{"formula": "PbGe2Si5", "sg": "Pmm2", "xc": "B1WC", "calculated bandgap energy [eV]": 0.57}
{"formula": "Pd2Pt2Cu", "sg": "Cmcm", "xc": "EAM (force field)", "bulk elastic modulus [GPa]": 225}